Calculated properties

WO5P [No. 15] by r2SCAN+U → bulk modulus 81 GPa